Simulation summary

crystal  case  theory  remark  result
α-cristobalite SiO2(101) with 4.9 single silanols per nm²  band of the O-H stretch of weakly hydrogen-bonded OH bonded to Si (the lower in wavenumber of 2 such; 2 modes per cell) at the reacting site before the step O-HfCl3* + Me2NNH2 → O-HfCl2(NHNMe2)* + HCl (earlier: HfCl4 binds at O-H and loses Cl as HCl), 1.6 nm² cell  GGA-PBEsol  not checked against measurements; rough, from few k-points  infrared band strength per cell, summed over the two in-plane axes 990 km/mol
H-saturated Si(100)-2×1 (two H per dimer, one on each Si)  band of the skeletal bend at Mo bonded to three N and Si (mixed with the motion of the slab's own bonds; the lower in wavenumber of 2 such; one mode per cell) at the reacting site after the step Si-H* + Mo(NtBu)2(NMe2)2 → Si-Mo(NtBu)2(NMe2)* + HNMe2, simulation cell of 1.2 nm²  r2SCAN+rVV10  not checked against measurements; the product may have lower forms; less sure, as it couples to atoms that were held  out-of-plane IR intensity per cell 0.0 km/mol
hydroxylated α-Al2O3(0001) with a bridging OH density of 15.3 nm⁻²  band of the bend of OH bonded to two Al (mixed with the bend of CH bonded to two C; the 4th highest in wavenumber of 4 such; one mode per cell) at the reacting site after the step O-H* + Hf(MeCp)2Me(OMe) → O-Hf(MeCp)2(OMe)* + CH4, simulation cell of 1.4 nm²  GGA-PBEsol  not checked against measurements; the product may have lower forms; less sure, as it couples to atoms that were held; rough, from few k-points  infrared band strength per cell, summed over the two in-plane axes 49 km/mol
amorphous HfO2 slab bearing 6.7 OH per square nanometer of surface  band of the bend of OH bonded to two Hf (mixed with the Hf-O stretch of OH bonded to two Hf; symmetric Hf-O stretch of OH bonded to two Hf; the 6th highest in wavenumber of 7 such; one mode per cell) at the reacting site after the step O-HfCl3* + H2O → O-HfCl2(OH)* + HCl (earlier: HfCl4 binds at O-H and loses Cl as HCl), simulation cell of 1.2 nm²  rev-vdW-DF2  not checked against measurements; one small patch, and a learned potential made the glass; the product may have lower forms  out-of-plane IR intensity per cell 0.0 km/mol
amorphous InGaZnO4 with 6.9 OH per nm²  band of the C-H stretch of CH bonded to two C and O (one mode per cell) at the reacting site before the step O-AlMe(OiPr)* + H2O → O-Al(OH)(OiPr)* + CH4 (earlier: AlMe2(OiPr) monomer binds at O-H and loses Me as CH4), 1.2 nm² cell  r2SCAN+rVV10  not checked against measurements; one small patch, and a learned potential made the glass  out-of-plane IR intensity per cell 7.8 km/mol
β-Si3N4(0001) covered with NH2 (6.0 nm⁻²) and NH (6.0 nm⁻²)  band of the symmetric N-H stretch of NH2 bonded to Hf (3 modes per cell) at the reacting site after the step N-HfCl(NH2)2* + NH3 → N-Hf(NH2)3* + HCl (earlier: HfCl4 binds at N-H and loses Cl as HCl, then NH3 replaces the grafted group's Cl with NH2, releasing HCl (twice)), simulation cell of 1.5 nm²  GGA-PBEsol  not checked against measurements; the product may have lower forms  out-of-plane IR intensity per cell 0.3 km/mol